DFT results

## Re2Mo2SeTe7 [#6]
r2SCAN+rVV10 results
average distance from the Re site to its 8 nearest neighbors: 2.748 Å